r²SCAN ΔSCF on r²SCAN+rVV10 geometries run on bare monoclinic HfO2(001), F atom (bonded to C; F-C 1.36 Å; one of 3 alike) of intact adsorbed hexafluoroacetylacetone (enol), coverage 0.95 per nm² (remark: not checked against measurements; the surface is metastable, as it has a lower form; at best metastable, as a reacted form is lower; a bond of the surface opens) finished: core-level F 1s binding-energy shift (relative to F bonded to C in gaseous Hhfac, F-C 1.35 Å) = -1.06 eV, initial-state part of the F 1s shift (relative to F bonded to C in gaseous Hhfac, F-C 1.35 Å) = 0.15 eV, final-state (screening) part of the F 1s shift (relative to F bonded to C in gaseous Hhfac, F-C 1.35 Å) = -1.21 eV